Simulation summary

When tetragonal RuO₂(110)/orthorhombic Cu₂HgSiSe₄(010) is calculated with r2SCAN+rVV10 with HSE06 band edges (remark: this method failed a lab check: a barrier's change between two metals on one substrate), the φBn is 0.33 eV and the φBp is 0.71 eV. We ran r2SCAN with HSE06 band edges on EuSi2 on Si(001), with segregated P (remark: this method failed its lab check) and found that its φBn is 0.43 eV and its φBp is 0.69 eV. When a film of cubic YPd₃(100) on orthorhombic PtSi(011) is calculated with r2SCAN+rVV10, the ideal work of separation (W_sep) is 3.51 J/m², the minimum distance across the interface d_min is 2.27 Å and the work function difference (YPd₃ minus PtSi) is -0.25 eV. We ran r2SCAN+rVV10 with HSE06 band edges on cubic Nb₃Ge(110)/monoclinic Lu₂WO₆(001) (remark: this method failed a lab check: a barrier's change between two metals on one substrate) and found that its φBn is 0.65 eV and its φBp is 4.09 eV. Experiment gives the interface of InSb with CdTe a valence band offset of 0.87 eV (in size). We ran HSE06 + SOC on the CdTe/InSb heterojunction, coherently strained to (110)-oriented InSb and found that its barrier height for holes going from CdTe to InSb is -0.709 eV, its theoretical bandgap of CdTe is 1.267 eV and its theoretical bandgap of InSb is 0.077 eV. We ran r2SCAN+rVV10 on an Ir(111)/rutile-type TiO₂(101) stack (remark: this method failed a lab check: a work of adhesion's change between two substrates) and found that its separation work is 1.40 J/m², its work of adhesion (capped at twice the metal surface energy) is 1.40 J/m² and its Young–Dupré contact angle is 121 °. When a crystalline W₃Ir/ZrO₂ gate stack is calculated with r2SCAN meta-GGA (remark: a learned potential made the glass; this method failed its lab check), the Φm,eff is 4.036 eV. When a film of cubic YPtSb(110) on monoclinic PrCuS₂(001) is calculated with r2SCAN+rVV10, the ideal work of separation (W_sep) is 1.38 J/m², the minimum distance across the interface d_min is 2.48 Å and the interface dipole (ID) is -0.20 eV.